Calculated properties

Calculations on Si on Ga's site next to a vacancy of O in InGaZnO4 (P2/m) (Ga and Zn ordered in rows, charge +1, C1 but nearly Cs symmetry) with RPBE at r²SCAN's lattice yield an average Si–O bond length over 4 bonds to the defect Si of 1.650 angstrom.

With harmonic transition-state theory on r²SCAN+rVV10//rev-vdW-DF2, we obtain for the reaction Si(CH3)3* → Si(CH3)2* + CH3* on W(110) (remark: the same calculation in rev-vdW-DF2 missed its lab check on barriers) a log10 k_fwd (s⁻¹) at 200 °C of 7.9, a log10 k_fwd (s⁻¹) at 300 °C of 8.8, a log10 k_fwd (s⁻¹) at 400 °C of 9.5 and a 300 °C reverse rate constant per site at unit coverages, log10(k/s⁻¹) of 2.6.

With rev-vdW-DF2, we obtain for the transition state for diffusion of O into the Al-terminated γ-TiAl(110) surface (indices of the four-atom cell, the most weakly bound atom of an adsorbed layer of 4.4 O atoms/nm² (3 per cell), with the others left on the surface, between its most stable site on the surface and that up to 2.15 Å deep) an O local-mode frequency, lower of two normal to the migration path, host frozen of 440 cm^-1 and a wavenumber ν̃ of the higher of two localised O modes across the path in a static lattice of 623 cm^-1.

With r²SCAN + T-matrix, we obtain for Co_Al in alpha-Al2O3 (R-3c) (charge -1, 3 unpaired electrons) (remark: not checked against measurements; the defect's scattering is probably a little low; a weak resonance can come from the cell's size; leaves out scattering by the defect's spin or reorientation) a resonance frequency for phonon scattering of 5.3 THz.

Calculations on C_i in polar orthorhombic HfO2 (Pca2_1) (in the growth that favours it most, with chemical potentials relative to the elements of 0 eV for C) with r²SCAN with HSE06 band edges (remark: a lower state may be missing; not checked against measurements) yield an energy of defect formation with the Fermi level at the gap centre of 5.90 eV.

Calculations on rock salt AlN with Y on 50% of the cation sites (stress-free, one quasi-random Al24Y24N48 cell) with r²SCAN+rVV10 (remark: this method missed its lab check) yield a ΔE relative to wurtzite of 203.9 meV per formula unit.

With RPA@PBEsol//r²SCAN+rVV10, we obtain for AlMe2Cl adsorbed on Si(100)-(2×1), with one Br on each dimer atom (coverage 0.85 per nm², intact) (remark: not checked against measurements; counts from the monomer, though the vapour can be largely dimers; at best metastable, as a reacted form is lower in r2SCAN+rVV10) an E_ads (negative for stable adsorption) of -0.33 eV.

With LAK on r²SCAN geometries, we obtain for an H atom (of a hydroxyl; nearest O at 0.967 and 2.72 Å; its O has Ga at 1.91 Å (which has 5 O), In at 2.24 Å (6 O)) at an O vacancy holding two H (charge +2; as one H on metal and a hydroxyl; the missing O was bonded to 2 In and 1 Zn; nearest metals In at 1.9 Å, Zn at 2.3 Å, In at 2.6 Å, Ga at 2.9 Å and Ga at 3.3 Å) in amorphous In-Ga-Zn oxide (In:Ga:Zn = 3:2:1) (remark: such values missed their lab check, which had only other elements; a learned potential made the glass) a C_Q(²H) of 0.301 MHz and an EFG asymmetry parameter η of 0.06.

Calculations on an In atom (bonded to 6 O at 2.11 to 2.32 Å; 7.1 Å into the amorphous InGaZn4O7 from the interface) in a stack of amorphous HfO2 on amorphous InGaZn4O7 with PBEsol ΔSCF on HSE06 geometries (remark: atoms' shifts narrowly missed their lab check; one small model of the interface) yield an In 3d binding energy shift relative to the average inside the amorphous InGaZn4O7 of -0.11 eV, an initial-state In 3d CLS (vs. a-InGaZn4O7 interior average) of -0.15 eV and a screening contribution to the In 3d binding energy shift relative to the average in the amorphous InGaZn4O7 interior of 0.04 eV.

With r²SCAN+rVV10//rev-vdW-DF2, we obtain for the reaction Ni(Cp)* → Ni* + (Cp)* on Ni(111) (remark: the same calculation in rev-vdW-DF2 missed its lab check) an energy barrier for the surface reaction from the adsorbed initial state of 0.49 eV.

Calculations on the initial uptake of (benzene)(1,3-cyclohexadiene)ruthenium after the inhibitor acetic acid (100 Pa; a layer with a one-molecule gap in each cell wherever it stays) on bare ruthenium(0001) versus amorphous SiO2, OH coverage 4.1 nm⁻² (precursor at 10 Pa) with transition-state theory on rev-vdW-DF2//r²SCAN+rVV10 (no better than guessing on published processes) (remark: this method missed its lab check on sticking probabilities; first steps on ideal surfaces, not a film's selectivity; one patch of a glass that a learned potential made; the limits are for a further step that takes 1 s or no time; the slab has a lower form; this approach missed its lab check on selectivity; uptake on Ru(0001) is rough; uptake on SiO2 is rough) yield a minimum log10 ratio of the uptake rate on Ru(0001) to that on SiO2 at 150 °C of -12.1 and an upper estimate of log10 of the uptake rate on Ru(0001) relative to SiO2 at 150 °C of -3.3.

Calculations on monoclinic β-Ga2O3 (C2/m) with 2.5% of the Ga atoms replaced by Ti (9.5×10²⁰ cm⁻³) (periodic array of neutral dopants, site beside 6 O, at the undoped r2SCAN lattice, no spin-orbit coupling) with LAK on r²SCAN geometries (remark: the same calculation in HSE06 missed its lab check; dopant states pin the Fermi level, so the carrier count is an estimate) yield an optical mass for E ∥ a in the rigid-band model of the undoped crystal at matched electron density of 0.289 m_e, a rigid-band electron optical mass along [010] of the dopant-free host at the same carrier concentration of 0.292 m_e and an optical mass for E ⊥ ab in the rigid-band model of the undoped crystal at matched electron density of 0.280 m_e.

With HSE06 ΔSCF on r²SCAN geometries, we obtain for an O atom (of a hydroxyl; neighbours Ga at 1.96 Å (which has 3 O), Zn at 1.99 Å (4 O), In at 2.30 Å (5 O); H at 1.035 Å; 1.04 Å from the defect) at an O vacancy holding two H (charge +2; as one H on metal and a hydroxyl; the missing O was bonded to 2 In and 2 Ga; nearest metals Ga at 1.8 Å, Ga at 2.2 Å, In at 2.4 Å, In at 2.5 Å and Zn at 3.5 Å) in amorphous multicomponent oxide with In, Ga and Zn cations in a mole ratio of 4:2:3 (remark: a learned potential made the glass; without the cell's charged background, about 0.2 eV higher per unit of positive charge) an O 1s BE shift vs. mean O BE of the defect-free film of 1.93 eV.

Calculations on the Σ11 (113)[1-10] symmetric tilt grain boundary in fluorite NiSi2 with RPBE (remark: not checked against measurements) yield an excess energy of the grain boundary per unit area of 0.630 J m⁻².

With HSE, we obtain for orthorhombic SnLa (Cmcm) (r2SCAN structure, axes c < a < b) a ballistic conductance per unit area across the (111) plane of 0.385 ×10¹⁵ S/m².

Calculations on subsurface interstitial N under the ferromagnetic Co(0001) surface (2.1 N atoms/nm², most stable site up to 2.15 Å deep) with rev-vdW-DF2 (remark: this method missed its lab check on pure metals) yield an energy change on absorbing one nitrogen atom from NH3 gas, leaving 3/2 H2 in the gas phase (negative if energy is released) of 1.31 eV and an E − E(N on surface) of 1.00 eV.

With RPBE//rev-vdW-DF2, we obtain for CH3CH2CH2CH3 on the (111) surface of iridium (remark: the same calculation in rev-vdW-DF2 missed its lab check) an adsorption energy (negative values indicate binding) of 0.40 eV and a formation energy ΔEf with respect to gaseous CH4 and H2 of 2.78 eV.

Calculations on gaseous Li(O2CH) (name: (formato)lithium) with ωB97X-D3(BJ) yield a distance between the central Li atom and a coordinating O atom of 1.861 angstrom and a θ(O–Li–O) of 73 deg.

With r²SCAN-D4/SMD//B3LYP-D4, we obtain for the aqueous oxidation of the Si-Si bond of Si(SiH3)F2-SiH3 (a cluster model of silicon) by peracetic acid with HF (3 further explicit waters, etchant at 1 mol/L, its parts already together, multistep oxidation) (remark: this method missed its lab check) a ΔG of the reactant complex vs. separated reactants (25 °C) of 19.1 kJ mol⁻¹, a Gibbs free energy of the first transition state (Si-O bond formation and H transfer) relative to the separated reactants at 25 °C of 29.4 kJ mol⁻¹, a ΔG of the adduct intermediate with respect to the separate reactants at 25 °C of 25.0 kJ mol⁻¹, a ΔG(TS2) vs. separated reactants (Si–O formation, Si–Si and O–O scission, H transfer, 25 °C) of 22.9 kJ mol⁻¹ and a free energy of the product complex with respect to the isolated reactants at 25 °C of -528.2 kJ mol⁻¹.

With DD-r²SCAN, we obtain for P_Si-P_Si in beta-Si3N4 (in its lowest form at each charge) (remark: the pair may not be bound; not checked against measurements) a lowest principal value of the force dipole tensor at defect charge q = +2, Fermi level at the top of the valence band (positive when it dilates the crystal) of -12.7 eV, a middle of the three eigenvalues of the elastic dipole P, charge state q = +2, Fermi level pinned at the VBM, P > 0 for expansion of -9.2 eV and a P1 in the +2 charge state for EF = Ev (elastic dipole principal values ordered P1 ≥ P2 ≥ P3, positive for dilatation of the crystal) of -7.5 eV.

With B3LYP-D4/C-PCM with 12 explicit outer waters, we obtain for aqueous [Bi(NH3)(H2O)7]³⁺ (dodecahedral, singlet) an average bond distance between bismuth and ammine nitrogen of 2.436 angstrom, an average Bi–Ow bond distance of 2.579 angstrom, a number of hydrogen bonds donated to outer-sphere water molecules of 14 and a total number of HBs accepted from the outer solvating waters of 4.

Calculations on CoCp(CO)2 adsorbed on Co/Si-terminated CoSi(100) with rev-vdW-DF2 yield a smallest bond length between Co of the adsorbate and Si of the surface of 2.39 angstrom, a shortest bond from adsorbate Co to surface Co of 2.60 angstrom, a smallest bond length between C of the adsorbate and Co of the surface of 1.79 angstrom, a maximum Co–C bond distance in the adsorbate of 2.16 angstrom, a maximum C-C bond length within the adsorbate of 1.45 angstrom and a maximum C–O bond distance in the adsorbate of 1.18 angstrom.

With r²SCAN+rVV10, we obtain for a fully strained (unrelaxed in-plane) epitaxial Fe layer on Pt(100) (remark: this method missed its lab check on wetting) an energy per atom to add ML 1, referenced to strain-free bulk metal (negative if wetting) of -0.19 eV, a surface energy change Δγ at 1 ML, with the film metal referenced to its bulk of -0.40 J m⁻², an Eb(1 ML) = (E_slab + N E_atom − EML/slab)/N of 5.08 eV and a first-monolayer subsurface energy relative to the surface overlayer, per atom (negative if burial is favoured) of -0.93 eV.

Calculations on F_i in hexagonal La2O3 (P-3m1) (in the lowest form on its migration path) with GGA-PBEsol (remark: not checked against measurements) yield a relaxation volume in charge state -1 with the Fermi level at the valence band maximum of 4.4 Å3 and a relaxation volume in charge state -1 with the Fermi level at the conduction band minimum of 4.0 Å3.

With PBE0-D3(BJ)//ωB97X-D3(BJ), we obtain for the gas-phase dissociation SiEt(NMe2)2 → SiEt(NMe2) + NMe2 (remark: not checked against measurements) a bond strength (BDE, 0 K) of 2.29 eV.

With ωB97M-V/C-PCM//B3LYP-D4 with no outer waters and a literature proton hydration energy, we obtain for the aqueous half-reaction [MnCl4(H2O)2]⁻ + e⁻ ⇌ [MnCl4]²⁻ + 2 H2O (remark: the same calculation in ωB97M-V/SMD missed its lab check) a standard electrode potential vs SHE of 1.66 V.

With B2GP-PLYP-D3(BJ)//ωB97X-D3(BJ), we obtain for the reaction PHCl2(g) + e⁻ → PCl2⁺(g) + H(g) + 2e⁻ (remark: not checked against measurements) a reaction threshold energy from thermochemistry at 0 K of 11.55 eV.

With scalar-relativistic ωB97M-V, we obtain for an isolated pair of neutral Cu and Y atoms (lowest electronic state found, classical scattering by the repulsive part of the potential, by centre-of-mass energy) (remark: not checked against measurements) a MTCS at 100 eV of 3.84 Å², a MTCS at 300 eV of 2.41 Å², a MTCS at 1000 eV of 1.37 Å² and a MTCS at 3000 eV of 0.726 Å².

Calculations on a-In-Ga-O (In:Ga = 2:1) containing an H_i defect (180-atom sample no. 8) with HSE06 (relaxed in HSE06) + transition-state theory with r²SCAN prefactors (remark: a learned potential made the glass; the activation energy is too high, to judge by measurements) yield an activation energy for defect diffusion (charge +1, 100–400 °C) of 1.35 eV and a lg(D0 / cm² s⁻¹), charge state +1, Arrhenius fit over 100–400 °C of -1.2.

Calculations on Si_2O≡Si dangling bond near the interface in Si(001)/SiO2/Hf0.5Zr0.5O2 (0.5 Å into the Si from interface 4, the lower (001) face of Si against SiO2) with HSE (remark: one site in one model; this method missed its lab check) yield an A_iso(29Si) of the atom with the highest spin population, q = 0 of -444.8 MHz.

Calculations on F_i-Ge_In in bixbyite In2O3 (Ia-3) (charge +1, spin 1/2, on the In site with 6 O at a mean 2.18 Å, about C1 symmetry, nucleus: In with 6 O at 2.12 to 2.31 Å, 4.45 Å from the atom with the most spin) with DD-PBE0 on HSE06 geometries (remark: a lower, rearranged state exists; the isotropic part lacks core polarization) yield an indium-115 isotropic HFC constant of -36.6 MHz and a ¹¹⁵In dipolar hyperfine coupling T (A∥ = A_iso + 2T) of 3.41 MHz.

Calculations on gaseous Fe(OH)2 (name: dihydroxoiron) with CCSD(T)//ωB97X-D3(BJ) (remark: not checked against measurements; spin-contaminated) yield a VEA of 0.87 eV, an AEA of 1.01 eV and a vertical photodetachment energy of the anion of 1.15 eV.